HSE gives Se substituting for Te (site 3 of 3) in SnGe5S3Te3 (P1) (1 in 12) a computed width of the largest electronic gap close to EF of 0.624 eV and a computed energy of the lowest unoccupied state relative to the highest occupied state of 0.624 eV.

r²SCAN gives Mg substituting for Al (6-fold site) in δ-Pd2Al3 (P-3m1) (1 in 27) an a-axis length of 4.227 Å, a lattice parameter c of 5.162 Å, a mean dopant–neighbour distance over the 6 closest atoms of 2.628 Å and a relative variation of the volume per atom of 0.472 %.

TM gives orthorhombic Zn4As2Se (Cmcm) a computed width of the largest electronic gap close to EF of 0.467 eV and a computed energy of the lowest unoccupied state relative to the highest occupied state of 0.467 eV.

Measurements on undoped Ca2SnS4 (orthorhombic) find a band gap of 2.32 eV. evGW0@r2SCAN predicts that a neutral missing S atom (next to 4 Ca and 1 Sn) in orthorhombic Ca2SnS4 (Pbam) (28 atoms/cell) has a computed width of the largest electronic gap close to EF of 1.351 eV and a computed energy of the lowest unoccupied state relative to the highest occupied state of 1.351 eV.

HSE predicts that N substituting for O (next to 2 Sb and 1 Sc) in ScSbO4 (C2/c) (1 in 16) has an a-axis length of 6.810 Å, a lattice parameter b of 10.78 Å, a lattice parameter c of 4.911 Å, a mean dopant–neighbour distance over the 3 closest atoms of 2.126 Å and a relative variation of the volume per atom of 1.588 %.

r²SCAN predicts that a neutral missing Zr atom (17-fold site) in hexagonal Zr5Sn3C (P63/mcm) (36 atoms/cell) has a largest atomic shift in the host crystal of 0.122 Å.

r2SCAN+SOC gives a sheet of TaWS2Se2 (remark: doubtful) a work function of 5.87 eV.

HSE predicts that AgCd2GaO4 (Aem2) has a computed Eg of 0.60 eV.

WC predicts that a (110) slab of orthorhombic Mg4La2AuAg (Amm2) (9.9 Å thin film) (remark: doubtful: it includes the strain energy of another functional's geometry) has a surface energy per unit area of 1.31 J m⁻².

r2SCAN+SOC predicts that a neutral missing Mg atom (14-fold site) in rhombohedral Mg4Rh2AuCu (R-3m) (relative to the pure elements, supercell of 32 atoms) (remark: doubtful: it includes the strain energy of another functional's geometry) has a formation energy E_f of 2.49 eV.

GGA-PBEsol gives Pd substituting for Cu in NbMo4Pt2Cu (P-4m2) (1 in 4) an electronic density of states near the Fermi level (within about 0.4 eV) of 0.787 states/eV per atom.

SOGGA11 gives Lu replacing Sn in rutile stannic oxide (P42/mnm) (1 in every 8 substituted) (remark: doubtful) a cell spin magnetic moment of 0.337 μB and a maximum site-projected spin moment of 0.036 μB.

r²SCAN gives a slab model of the (0001) surface of Fe2Al (approximately 10 Å thick, {111} in cubic notation, with chromium replacing the outermost iron) a work function of 3.57 eV.

GGA-PBEsol predicts that HfTa2MoC4 (C2/m) has a bulk modulus of 319 GPa.

HISS predicts that a sheet of Ag2RuBr6 (R-3) (1 layer) has an ionization potential of 7.54 eV.

r²SCAN gives a neutral La antisite on the Ca site in hexagonal CaLa3Te4 (P63/mmc) (64 atoms/cell) a mean radial displacement of the defect's first coordination shell (positive outward) of 0.027 Å and a largest atomic shift in the host crystal of 0.032 Å.

r²SCAN predicts that Au replacing Pt in tetragonal VPtAl2 (P4/mmm) (1 in every 8 substituted) has an a-axis length of 3.990 Å, a lattice parameter c of 3.579 Å, a mean dopant–neighbour distance over the 12 closest atoms of 2.752 Å and a relative variation of the volume per atom of 0.576 %.

MACE-MPA-0 (machine-learned potential) gives Ga replacing Cu in stannite-type CZGS (1 in every 10 substituted) a substitution energy of 0.39 eV.

r²SCAN predicts that the (010) surface of MoPd5 (Cmmm) (17.4 Å film) has a work function of 4.53 eV.

r²SCAN predicts that the (101) surface of Fe2Co4CGe2 (I4/mmm) (8.3 Å film) (remark: doubtful) has a work function of 4.68 eV.

HSE gives a (100) slab of tetragonal RhCo8 (I4/mmm) (7.5 Å thin film) a computed Eg of 0.00 eV.

HSE predicts that a (010) slab of monoclinic Fe2Nb2O7 (C2/m) (4.0 Å thin film) has a computed Eg of 2.75 eV.

GW (G0W0@r2SCAN) gives Pt substituting for Ni (site 2 of 2) in Ni3V2O8 (Cmce) (1 in 6) a computed energy of the lowest unoccupied state relative to the highest occupied state of 1.585 eV.

PET-OMat-S (machine-learned potential) predicts that hexagonal EuHg3 (P63/mmc) (remark: not the ground state) has a formation energy from the elements of -0.43 eV per atom.